| crystal | symmetry | case | functional | remark | result |
|---|---|---|---|---|---|
| gas-phase reaction Bi(iPr)Cl2 → BiCl2 + iPr | - | - | CCSD(T)//PBE0-D3(BJ) | not checked against measurements | bond dissociation energy at 298 K (as an enthalpy) 200.8 kJ mol⁻¹ |
| vacuum-separated HfO₂ (011) slab containing 8 cation planes and constructed from the non-centrosymmetric orthorhombic structure (space group Pca2_1) | - | polar axis c, with 1 × (O²⁻ added on the positive face and O²⁻ taken off on the negative face) per 37 Å² cell | r2SCAN+rVV10 | not checked against measurements; it may have no barrier to the lower form; only metastable | percent change in the distance between cation planes 7 and 8 with respect to the bulk (counting from the positively polarized surface) -4.8 % |
| cleavage of hydrogen from surface-bound HCO, with CO and H both staying adsorbed, on tetragonal WSi₂(112) terminated by silicon | - | - | r2SCAN+rVV10//rev-vdW-DF2 | not checked against measurements | surface reaction energy ΔE, each adsorbate in its own cell 0.20 eV |
| F atom loss from gaseous MoF₆ to form MoF₅ | - | - | r2SCAN-D4//ωB97X-D3(BJ) | not checked against measurements | bond dissociation energy D_0 4.17 eV |
| OH-terminated amorphous Al₂O₃ (7.2 OH nm⁻²) | - | reaction O-H* + MoCp2H2 → O-MoH2(C5H5)* + CpH (MoCp2H2 = bis(cyclopentadienyl)dihydridomolybdenum) at a full inhibitor layer of acetylacetone (enol) (bound by Hacac + OH* → C5H7O2* + H2O; 3.6 per nm²), 1.11 nm² cell | r2SCAN+rVV10 | not checked against measurements; from a constrained structure, not a true saddle; one patch of a glass that a learned potential made; the slab has a lower form | transition-state energy referenced to the reactants at infinite separation 4.23 eV; ΔE‡ (from the adsorbed state) 4.87 eV; shift of the transition-state energy by the inhibitor, inhibited less uninhibited surface, each at its best site 3.61 eV |
| substitutional Cu on the Ru site at the Σ3 (112)[11̄0] symmetric tilt grain boundary of CsCl-type RuAl | - | one solute atom per 0.87 nm² | r2SCAN meta-GGA | not checked against measurements; the host has moments that may be an artifact | lowest segregation energy, referenced to a substitutional site in bulk RuAl (negative values favour segregation) -0.11 eV |
| the gas-phase reaction SiHMe(OEt)2 + H2O → SiMe(OH)(OEt)2 + H2 | - | - | CCSD(T)//PBE0-D3(BJ) | not checked against measurements; the barrier from the reactants' complex may be much higher | one-step enthalpic barrier at 298 K, measured from the isolated reactants 137.3 kJ mol⁻¹ |
| missing O atom near the interface of amorphous HfO₂ with amorphous InGa₃Zn₂O₈ | - | 0.9 Å into the amorphous HfO2 from interface 2, total charge +1, reaction: H in the O vacancy → the vacancy + H on a nearby anion | r2SCAN meta-GGA | one path at one site in one model; not checked against measurements | forward reaction barrier 1.63 eV |
| Au | Fm3̄m | substitutional In on the Au site at the maximum of the generalized stacking fault energy (GSFE) curve for 1/6[112̄] slip on the (111) plane | r2SCAN meta-GGA | not checked against measurements | E_seg at the site nearest the fault plane, negative for binding -0.053 eV; change in fault energy per 1% of sites, estimated for a dilute random solid solution -1.9 mJ/m² |
| CH₂CCH(ads) → CH₂CC(ads) + H(ads) on the Cu(111) surface | - | - | harmonic transition-state theory on optB88-vdW//rev-vdW-DF2 | the same calculation in rev-vdW-DF2 missed its lab check on barriers | log10 k_fwd (s⁻¹) at 200 °C -1.2; log10 k_fwd (s⁻¹) at 300 °C 1.3; log10 k_fwd (s⁻¹) at 400 °C 3.1; log10 of the reverse rate constant in s⁻¹ at 300 °C, per site at unit coverages 4.6 |
| C-N bond scission in adsorbed CN to give C* + N* on Ni/Si-terminated NiSi(111) | - | - | harmonic transition-state theory on optB88-vdW//rev-vdW-DF2 | the same calculation in rev-vdW-DF2 missed its lab check on barriers | log10 k_fwd (s⁻¹) at 200 °C -2.9; log10 k_fwd (s⁻¹) at 300 °C -0.5; log10 k_fwd (s⁻¹) at 400 °C 1.3 |
| vacuum-separated ZrO₂ (011) slab containing 8 cation planes and constructed from the non-centrosymmetric orthorhombic structure (space group Pca2_1) | - | polar axis c, with 1 × (O²⁻ added on the positive face and O²⁻ taken off on the negative face) per 38 Å² cell | PBEsol on r2SCAN+rVV10 geometries | not checked against measurements; it may have no barrier to the lower form; only metastable | electron potential energy in vacuum outside the positive polar surface minus that outside the negative one 1.31 eV |
| dissociative electron attachment to gas-phase POBr₂ yielding PBr₂⁻ + O | - | - | CCSD(T)//ωB97X-D3(BJ) | not checked against measurements | thermodynamic energy threshold E_thr at 0 K 2.93 eV |
| Si-N cleavage reaction in silicon nitride wet etching by aqueous HF₂⁻ (model cluster Si(NHSiH₃)(NH₂)₂-NHSiH₃) | - | 3 further explicit waters, etchant at 1 mol/L, associative path | LC-ωPBE-D3(BJ)/SMD//B3LYP-D4 | this method missed its lab check; the change with temperature is unreliable; probably overstates the barrier, as another protonated group would leave first; ωB97M-V's Si-N barriers are far below those from measured etch rates | log10 of the Eyring rate constant per bond (s⁻¹) at 80 °C and 1 M etchant 3.9 |
| zinc blende GaN with Gd on 50% of the cation sites | - | stress-free, one quasi-random Ga24Gd24N48 cell | DFT (PBEsol) | not checked against measurements | energy relative to the wurtzite phase 114.5 meV per formula unit |
| reaction Al(N(CH3)2)(Cp)* → Al(Cp)* + N(CH3)2* on Al-terminated Al3Ta(110) | - | - | r2SCAN+rVV10//rev-vdW-DF2 | this method puts whole depositions too far uphill | surface reaction energy ΔE, each adsorbate in its own cell 0.53 eV |
| gaseous Si(iBu)F2 | - | name: difluoro(isobutyl)silicon | binary-encounter-Bethe (BEB) theory on Hartree-Fock orbitals with an ωB97M-V threshold | not checked against measurements | total electron-impact ionization cross section at 10 eV 0.194 Å²; total electron-impact ionization cross section at 12 eV 0.412 Å²; total electron-impact ionization cross section at 15 eV 1.19 Å²; total electron-impact ionization cross section at 20 eV 3.81 Å²; total electron-impact ionization cross section at 30 eV 8.58 Å²; total electron-impact ionization cross section at 50 eV 13.0 Å² |
| NCCN* → 2 CN* on Ir(211) | - | - | optB88-vdW//rev-vdW-DF2 | the same calculation in rev-vdW-DF2 missed its lab check | ETS − EIS, with the adsorbed reactant as initial state 0.52 eV |
| SiH4 adsorbed on Si-terminated Mo3Si(110) | - | - | optB88-vdW//rev-vdW-DF2 | the same calculation in rev-vdW-DF2 missed its lab check on binding energies | ΔG_ads (harmonic approximation, 200 °C, 10 Pa) -0.06 eV; ΔG_ads (harmonic approximation, 300 °C, 10 Pa) 0.19 eV; ΔG_ads (harmonic approximation, 400 °C, 10 Pa) 0.43 eV |
| wurtzite-type CoO(0001) surface with a bridging OH coverage of 5.7 nm⁻² (model of the native oxide of Co) | - | reaction O-H* + Hf(OiPr)4 → O-Hf(OiPr)3* + iPrOH (Hf(OiPr)4 = tetraisopropoxohafnium), 1.40 nm² cell | rev-vdW-DF2//r2SCAN+rVV10 | r2SCAN+rVV10 missed its lab check on barriers; includes a rearrangement of the surface; this method nearly closes the oxide's gap | ΔE‡ (from the adsorbed state) 0.44 eV |
| gas-phase reaction SiMe2(OMe)2 + H2O → SiMe(OH)(OMe)2 + CH4 | - | - | transition-state theory on PBE0-D3(BJ) | not checked against measurements; the barrier from the reactants' complex may be much higher | log10(k′/s⁻¹), with k′ the pseudo-first-order rate constant at 100 Pa co-reactant and 200 °C -16.9; log10(k′/s⁻¹), with k′ the pseudo-first-order rate constant at 100 Pa co-reactant and 300 °C -13.6; log10(k′/s⁻¹), with k′ the pseudo-first-order rate constant at 100 Pa co-reactant and 400 °C -11.3 |
| amorphous SiO2 with 4.1 Si-CH3 per nm² | - | etch step (*O)2Si(CH3)2 + HF(g) → (*O)2SiF(CH3) + CH4(g) (HF replacing CH3), at the Si that starts bonded to O at 1.64, O at 1.65, C at 1.84 and C at 1.85 Å, whose 1.84 Å bond breaks, 1.45 nm² cell | HSE06-D3(BJ)//r2SCAN+rVV10 | not checked against measurements; one patch of a glass that a learned potential made; one site of one small amorphous model | ΔE_ads prior to reaction (< 0 when bound) -0.39 eV |
| gaseous RuOBr⁻ | - | quintet, anion of: bromooxoruthenium | PBE0-D3(BJ)//ωB97X-D3(BJ) | - | electronic energy difference (triplet minus quintet) 0.45 eV |
| h-BN-like Al₀.₆₇Sc₀.₃₃N with 33.3% Ga substitution on the cation sublattice, layers constrained to be planar | - | stress-free, one quasi-random Sc16Al16Ga16N48 cell | r2SCAN+rVV10 | not checked against measurements | energy relative to the wurtzite phase 149.6 meV per formula unit |